the gas-phase reaction SEt2 → SEt + Et / a collision-limit estimate on CCSD(T)//PBE0-D3(BJ) (remark: not checked against measurements) / upper limit of log10 k∞ (k∞ in s⁻¹) at 200 °C -12.9 / upper limit of log10 k∞ (k∞ in s⁻¹) at 300 °C -7.1 / upper limit of log10 k∞ (k∞ in s⁻¹) at 400 °C -3.1
the reaction Ru(acac)* → Ru* + acac* on Ru(0001), acac: acetylacetonate / RPBE//rev-vdW-DF2 / barrier height from the adsorbed reactant to the transition state 1.43 eV
SiMe3(NHSiMe3) adsorbed on bare Rh(111), coverage 1.01 per nm², reacted: split into Si2C4H13N (on Rh) and 2 × CH3 (on Rh), 2 Si-C bonds opened / r2SCAN+rVV10 (remark: this method missed its lab check; other products may be lower) / reactive adsorption energy relative to the gas-phase molecule (negative = exothermic) -1.96 eV
three-Hf-backed O dangling-bond trap near the amorphous HfO2/single-layer WS2 interface, 1.4 Å into the amorphous HfO2 from interface 2, total charge 0, reaction: O-H + H′2 → O-H′ + HH′ / r2SCAN+rVV10 (remark: one path at one site in one model; more than one step, with one saddle converged; not checked against measurements) / energy of the transition state with respect to a lone neutral passivated site and a free H2 molecule 1.33 eV
hydroxylated (-111) surface of monoclinic ZrO2, with 4.5 bridging OH groups per nm², reaction O-H* + butanal → O-(butanal·H)*, 1.33 nm² surface unit cell / r2SCAN+rVV10 (remark: not checked against measurements) / ΔE_rxn (separated reactants → adsorbed products) -0.67 eV
bare (110)-oriented molybdenum surface, ordered monolayer of the phosphonic acid C4H11O3P (R-PO(OH)2 → RPO3* + H2, R = butyl) / BEEF-vdW on rev-vdW-DF2 geometries (remark: not checked against measurements; a small difference, which magnifies errors) / reaction energy ΔE_r per molecule inserted into the monolayer (from 3.58 to 4.09 molecules/nm², negative if downhill) -2.1 eV / reaction energy ΔE_r per molecule inserted into the monolayer (from 4.09 to 4.77 molecules/nm², negative if downhill) -1.9 eV
bare Pt(111), reaction butanal → C4H7O* + H* (by C-H scission), 1.07 nm² cell / r2SCAN+rVV10 (remark: its electronic state is in doubt) / C–H separation at the saddle point for the bond that breaks 1.19 Å / lower bound on ν_imag of the transition state 46 cm-1 / zero-point energy correction to the transition-state energy relative to the separated reactants -0.05 eV
hydrogen-covered silicon (001)-2×1 surface with its in-plane lattice parameter changed by +3.0%, reaction Si2H6(g) + H* → SiH3* + SiH4(g) (exchange with a surface group; the molecule's Si atom gives one of its own H atoms to the leaving group, and takes the surface's) at a surface Si atom, surface cell area 2.51 nm² / transition-state theory on HSE06-D3(BJ)//r2SCAN+rVV10 (remark: not checked against measurements) / log10 of the rate constant in s⁻¹ from the adsorbed state at 800 °C 4.3 / log10 of the rate constant in s⁻¹ from the adsorbed state at 1000 °C 5.7
gas-phase dissociative electron attachment e⁻ + AlEt2Cl → AlEtCl + C2H5⁻ / PBE0-D3(BJ)//ωB97X-D3(BJ) (remark: not checked against measurements) / thermodynamic energy threshold E_thr at 0 K 3.48 eV
C-type Y2O3, Sb on the Y site, site 8a, first coordination shell 6 × O, average site–O distance 2.28 Å / DD-RSH-CAM / highest stable defect charge state 2 e / minimum stable charge q_min -2 e
slab model of the orthorhombic Pca21 HfO2 (100) surface (free-standing, 6 cation layers), polar along c, peroxide formed by adding 1 O to each face of the 25 Å² cell / r2SCAN+rVV10 (remark: not checked against measurements) / surface energy (mean of both faces, relative to the crystal and free O2 at 0 K) 2.0 J m-2 / E − E_ref (ref.: bulk monoclinic P21/c with isolated O2 at 0 K) 559.2 meV per cation / E(parent bulk) − E(monoclinic P21/c bulk) 44.8 meV per cation / energy to add oxygen from O2 to the adsorbate-free film as peroxide, per added atom (negative if downhill) -0.046 eV / vacuum-level difference ΔE_vac between the two sides (absolute value) 0.00 eV / change in ionization potential relative to the bare film (from the bulk VBM, averaged over both surfaces) -0.22 eV
amorphous In-Ga-Zn oxide (In:Ga:Zn = 2:2:1), Ga atom (bonded to 4 O at 1.80 to 1.98 Å), defect-free, quenched sample 3 / r²SCAN (remark: such values missed their lab check; a learned potential made the glass) / ⁷¹Ga quadrupole coupling C_Q (eQV_zz/h) 28.0 MHz / electric field gradient asymmetry parameter 0.21